Simulation summary

Q: What does PBE give for monoclinic PtCoRu2Si8 in P2/m, no. 10?
A: The V/N is 14.9 Å³/atom.

Q: What does PBE give for orthorhombic PtPdGe2 (100) in Pmn21, no. 31 (slab thickness = 5.5 Å) (remark: doubtful: it includes the strain energy of another functional's geometry)?
A: The surface formation energy is 1.11 J m⁻².

Q: What does PET-OMAD-S (machine-learned potential) give for Sb_Si (next to 1 C) in trigonal Si3CGe2 in P3m1, no. 156 (1/12 substitution)?
A: The substitutional energy is 1.72 eV.

Q: What does MS2 give for the (010) surface of In3P2As in Imm2 (19.2 Å film) (remark: doubtful: it includes the strain energy of another functional's geometry)?
A: The surface formation energy is 0.68 J m⁻².

Task: estimate the PBEsol result for a neutral W vacancy in WMoC2 in Pmm2 (32-atom cell).
Answer: mean outward NN displacement Δr around the defect 0.102 Å and displacement d_max of the most displaced host atom 0.107 Å

Task: estimate the r2SCAN result for the (100) surface of SnGeO4 in I-4m2 (7.8 Å film).
Answer: surface formation energy 0.97 J m⁻²

Task: estimate the r2SCAN result for trigonal ZrTe2 in P-3m1, no. 164 (with -0.75% equibiaxial strain applied parallel to (0001)).
Answer: average DOS within approximately ±0.4 eV of the Fermi level 0.293 states/eV per atom

Task: estimate the r2SCAN result for cubic CuTe in Fm-3m, no. 225.
Answer: average DOS within approximately ±0.2 eV of the Fermi level 0.461 states/eV per atom and mean Fermi velocity ⟨v_F⟩ 9.997 10⁵ m/s